{"compound": "OH-terminated α-cristobalite SiO₂(101) with 4.9 single Si-OH groups per nm²", "system": "band of the torsion of OH bonded to Si (the higher in wavenumber of 2 such; one mode per cell) at the reacting site after the step O-H* + SiPh(OMe)3 → O-SiPh(OMe)2* + MeOH, computational cell 1.6 nm² in area", "method": "rev-vdW-DF2", "remark": "not checked against measurements; the product may have lower forms", "surface-normal component of the infrared intensity per cell [km/mol]": 0.2}
{"compound": "amorphous phase of InGaZnO₄ (270 K/ps quench)", "system": "Ga atom (bonded to 4 O; 3.59 Å from the defect) at interstitial H (charge -1; as H on metal; nearest metals Zn at 1.7 Å, In at 1.9 Å, Ga at 2.9 Å, In at 3.1 Å and Ga at 3.5 Å)", "method": "r2SCAN", "remark": "not checked against measurements; a learned potential made the glass; usually not the lowest form at this charge; includes a lasting rearrangement of the glass; without the cell's charged background, about 0.2 eV higher per unit of positive charge; with the core hole its sign may differ", "initial-state Ga 1s core-level shift (CLS) from the mean Ga binding energy in the defect-free film [eV]": 0.25, "initial-state gallium 1s core-electron binding energy minus that of the same atom without the defect [eV]": 0.02}
{"compound": "free-standing (-111) slab of monoclinic (P21/c) HfO₂ with 5 cation layers", "system": "2 O per face in a 44 Å² surface unit cell, each replaced with 2 F", "method": "r2SCAN+rVV10", "remark": "not checked against measurements", "bond length averaged over surface fluorine atoms attached to 1 cation [angstrom]": 1.92, "Bader charge averaged over surface F atoms with 1 cation–F bond [e]": -0.71, "mean bond length of surface fluorine with 2 cation neighbours [angstrom]": 2.15, "average q_Bader of surface F bound to 2 cations [e]": -0.74, "mean bond length of surface fluorine with 3 cation neighbours [angstrom]": 2.21, "average q_Bader of surface F bound to 3 cations [e]": -0.78}